DFT results

- amorphous SiO₂ with a surface OH density of 4.1 nm⁻², C atom (in C3H8HfN; bonded to 3 H and N) of the adsorbed product of the step O-H* + (O)2Hf(NEtMe)2* → (O)3Hf(NEtMe)* + HNEtMe (earlier: Hf(NEtMe)4 binds at O-H and loses NEtMe as HNEtMe, then the grafted group loses NEtMe as HNEtMe to another O-H), coverage 0.69 per nm²: r²SCAN+rVV10 (remark: one small patch, and a learned potential made the glass; the surface is metastable, as it has a lower form; the product may have lower forms) d_min(C–H) 1.09 angstrom, d_max(C–H) 1.10 angstrom, bonded C–N distance 1.45 angstrom, height above the topmost non-hydrogen atom of the adsorbate-free surface 2.8 angstrom
- rutile MgF2 in P42/mnm, In on Mg's site: HSE06 (remark: this method missed its lab check) highest stable charge state 1 e, minimum stable charge q_min -1 e
- gas-phase ion-pair formation e⁻ + AsMe2(SMe) → AsMe2⁺ + SMe⁻ + e⁻: r²SCAN-D4//ωB97X-D3(BJ) (remark: not checked against measurements) thermodynamic threshold (T = 0 K) 8.77 eV
- BN in F-43m, Si on N's site, charge -1, no free-carrier scattering: PBEsol (partly with r²SCAN force constants) + T-matrix and Boltzmann transport (remark: the same calculation in r2SCAN missed its lab check on dopants that give free carriers; the defect's scattering is probably a little low) lattice heat conductivity for 1 × 10¹⁷ defects per cubic centimetre at 300 K 867 W m⁻¹ K⁻¹, kL (300 K, defect conc. 1e18 cm⁻³) 854 W m⁻¹ K⁻¹, lattice thermal conductivity at 300 K for a defect concentration of 1 × 10¹⁹ cm⁻³ 760 W m⁻¹ K⁻¹, lattice thermal conductivity at 300 K for a defect concentration of 1 × 10²⁰ cm⁻³ 489 W m⁻¹ K⁻¹, lattice thermal conductivity (LTC) with 1 × 10^21 defects/cm^3 at T = 300 K 223 W m⁻¹ K⁻¹
- dissociation of adsorbed WO₂Cl into adsorbed WOCl and O on W(110): rev-vdW-DF2 (remark: this method missed its lab check) activation energy (Ea) relative to the adsorbed reactant state 0.15 eV
- hydrolytic cleavage of the Si-O bond in aqueous Si(CH₃)₂F-OSiH₃ (a cluster representing a low-k OSG dielectric), 3 further explicit waters, in pure water, associative path: LC-ωPBE-D3(BJ)/SMD//B3LYP-D4 (remark: this method missed its lab check; the change with temperature is unreliable; a lower path may exist) per-bond log10 TST rate (rate in s⁻¹) in water alone at T = 80 °C -4.1, per-bond log10 TST rate (rate in s⁻¹) in water alone at T = 160 °C -2.7
- gaseous AlH(iPr), name: hydrido(isopropyl)aluminium: r²SCAN-D4//ωB97X-D3(BJ) adiabatic ionization energy (AIE) 6.59 eV
- ordered Hf₀.₅Zr₀.₅O₂ in #7, Va_O-F_O pair, polar orthorhombic phase, Hf and Zr in alternate (001) planes, charge 0, spin 1/2, on the O site with 2 Hf and 1 Zr at a mean 2.11 Å and the O site with 2 Hf and 2 Zr at a mean 2.19 Å, about C1 symmetry, nucleus: Zr with 6 O at 2.05 to 2.27 Å, 3.53 Å from the atom with the most spin: DD-PBE0 on HSE06 geometries integrated spin magnetization in the atom's Voronoi volume 0.127 electrons
- wurtzite CoO(0001) with 5.7 bridging OH per nm² (a model of cobalt's native oxide) versus amorphous SiO2 with 4.1 OH per nm², initial uptake of tricarbonyl(trimethylenemethane)ruthenium after the inhibitor acetic acid (100 Pa; a full layer wherever it stays), precursor at 10 Pa: transition-state theory on optB88-vdW//r²SCAN+rVV10 (no better than guessing on published processes) (remark: r2SCAN+rVV10 missed its lab check on sticking probabilities; first steps on ideal surfaces, not a film's selectivity; one patch of a glass that a learned potential made; the limits are for a further step that takes 1 s or no time; the reference surface relaxed to a lower form; the slab has a lower form; this approach missed its lab check on selectivity; this method nearly closes the oxide's gap; uptake on SiO2 may be too high; uptake on oxidised Co may be too high) lower limit of log10(uptake rate on oxidized Co / uptake rate on SiO₂) at 150 °C -6.6, upper limit of the common logarithm of the ratio of the uptake rate on oxidized cobalt to that on SiO₂ at 150 °C -5.0
- beta-silicon nitride in #176, point defect Sb_N, charge -1, spin 1/2, on the N site with 3 Si at a mean 1.74 Å, about Cs symmetry, nucleus: N with 3 Si at 1.68 to 1.83 Å, 1.83 Å from the atom with the most spin, mean of 2 alike: HSE06 (remark: this charge is never the stable one) nitrogen-14 hyperfine interaction tensor eigenvalue closest to zero 54.3 MHz, principal component of A(¹⁴N) with the second-largest magnitude 54.6 MHz, principal ¹⁴N hyperfine coupling constant of largest magnitude 65.7 MHz, core contribution to A_iso(¹⁴N) -2.57 MHz
- gaseous TiBr3, name: titanium tribromide: PBE0-D3(BJ)//ωB97X-D3(BJ) (remark: not checked against measurements) adiabatic ionization energy (AIE) 8.69 eV, EA_vert 1.87 eV, adiabatic electron affinity EA_ad 2.25 eV, vertical electron detachment energy of the anion 2.68 eV
- clean p(2×2)-reconstructed Si₀.₅Ge₀.₅(100) surface with asymmetric dimers, reaction Si2H6 → SiH3* + SiH3*, 1.22 nm² cell: optB88-vdW//r²SCAN+rVV10 (remark: not checked against measurements; one random arrangement of the alloy) reaction energy before product desorption, relative to the separated reactants -1.94 eV
- reaction in which H₂PO₄⁻ helps water split the Si–N bond of the silicon nitride model fragment Si(NH₂)₃-NHSiH₃ in an aqueous medium, 3 further explicit waters, etchant at 1 mol/L, associative path: B3LYP-D4/C-PCM (remark: this method missed its lab check; another path, with a much lower barrier, may be taken instead; ωB97M-V's Si-N barriers are far below those from measured etch rates) ΔG at 25 °C from the lower to the upper of the two points defining the ωB97M-V barrier 27.8 kJ/mol
- a-In-Ga-O (cation ratio In:Ga = 3:1), O atom (bonded to 4 In; 3.67 Å from the defect) at an O vacancy (charge +2; the missing O was bonded to 3 In and 1 Ga; nearest metals In at 2.2 Å, Ga at 2.3 Å, In at 2.3 Å, In at 2.8 Å and Ga at 3.1 Å): LAK on r²SCAN geometries (remark: such values missed their lab check; a learned potential made the glass) electric quadrupole coupling constant C_Q of the O-17 nucleus 2.01 MHz
- the aqueous cleavage of the Si-H bond of Si(SiH3)3-H (a cluster model of silicon) by HF with HCl, 3 further explicit waters, etchant at 1 mol/L, its parts already together, direct path with no adduct: ωB97M-V/C-PCM//B3LYP-D4 (remark: this method missed its lab check; the change with temperature is unreliable) common logarithm of the transition-state theory (TST) rate per bond per second with 1 molar pre-associated etchant at 80 °C -4.3
- monoclinic zirconia, arsenic interstitial migration, path: the lowest for long-range travel within one plane, charge -1: HSE06 (remark: not checked against measurements) E_mig 1.70 eV, migration volume ΔVm = ∂Em/∂P 16.7 Å³, dE_m/dε for in-plane biaxial strain, (001) plane (ε > 0 in tension) -21 meV/%, change in migration barrier per unit tensile strain, uniaxial stress along [100] -111 meV/%
- clean Si(001)-(2×1) surface with one Sb substituted just below the reaction site, reaction GeH4(g) → GeH3* + H* (dissociative adsorption) at the two atoms of one dimer (bare Si and bare Si), 2.36 nm² cell: transition-state theory on HSE06-D3(BJ)//r²SCAN+rVV10 (remark: r2SCAN+rVV10 missed its lab check on barriers; a barrierless path may exist; its electronic state is in doubt) log rate (base 10, s⁻¹ per free site) with the gas at 1 Torr as the initial state, at 400 °C 3.6, log rate (base 10, s⁻¹ per free site) with the gas at 1 Torr as the initial state, at 600 °C 3.5, log rate (base 10, s⁻¹ per free site) with the gas at 1 Torr as the initial state, at 800 °C 3.4, log rate (base 10, s⁻¹ per free site) with the gas at 1 Torr as the initial state, at 1000 °C 3.4, log k (base 10, s⁻¹) referenced to the adsorbed state, T = 400 °C 9.2, log k (base 10, s⁻¹) referenced to the adsorbed state, T = 600 °C 9.9
- pristine (100) surface of TiN, reaction [C5H7O2]* + Ru(PhEt)(Et-chd) → [C5H7O2]Ru(PhEt)* + Et-chd (Ru(PhEt)(Et-chd) = (1-ethyl-1,4-cyclohexadiene)(ethylbenzene)ruthenium) at a full inhibitor layer of acetylacetone (enol) (bound by Hacac → C5H7O2* + ½ H2; 3.4 per nm²), less one molecule per cell,, 1.78 nm² cell: rev-vdW-DF2//r²SCAN+rVV10 (remark: not checked against measurements; a spectator ligand has slipped on or left its metal) ΔE_rxn (separated reactants → separated products) 1.78 eV
- B-tantalum pentoxide in #15, point defect Be_Ta: r2SCAN (remark: this charge state isn't settled) minimum Be–O interatomic distance in charge state +3 1.57 angstrom, displacement of Be from the lattice site in charge state +3 1.64 angstrom, minimum Be–O interatomic distance in charge state +2 1.63 angstrom, displacement of Be from the lattice site in charge state +2 1.63 angstrom, minimum Be–O interatomic distance in charge state +1 1.56 angstrom, displacement of Be from the lattice site in charge state +1 0.92 angstrom
- adsorbate-free anatase TiO₂(101), etch step *OH + *OH → *O + H2O(g) (H2O forming from OH and a neighbouring OH; once the site has reacted with 2 HCl), 1.16 nm² cell: HSE06-D3(BJ)//r²SCAN+rVV10 (remark: not checked against measurements; the initial surface may have a lower form) activation barrier 0.86 eV
- acetic acid adsorbed on bare β-Mo2N(001), coverage 0.69 per nm², intact: r²SCAN+rVV10 (remark: the surface is metastable, as it has a lower form) net Bader charge of the adsorbate -1.01 e, ΔΦ -0.14 eV
- reaction CHClBrI(g) + e⁻ → CHClBr⁺(g) + I⁻(g) + e⁻: r²SCAN-D4//ωB97X-D3(BJ) (remark: not checked against measurements) thermodynamic threshold (T = 0 K) 6.93 eV
- clean Mo(110) surface, TaCl5 adsorbed on a full inhibitor layer of aniline (bound by aniline → C6H6N* + ½ H2; 2.6 per nm²), less one molecule per cell,, 1.54 nm² cell: r²SCAN+rVV10 minimum Cl(molecule)–Mo(surface) distance 2.46 angstrom, minimum Ta(molecule)–Mo(surface) distance 2.73 angstrom, Δz of the precursor's Ta from the undisturbed layer's top heavy atom, positive above it 0.1 angstrom, net Bader charge of the adsorbed molecule -1.52 e
- surface reaction CHCHC_ads → CHC_ads + CH_ads on Mo₃Si(110), Si termination: harmonic transition-state theory on rev-vdW-DF2 (remark: this method missed its lab check on barriers) 200 °C forward rate constant, log10(k/s⁻¹) -3.6, 300 °C forward rate constant, log10(k/s⁻¹) -0.6, 400 °C forward rate constant, log10(k/s⁻¹) 1.5, base-10 logarithm of the per-site reverse rate constant in s⁻¹ at 300 °C and unit coverages 6.3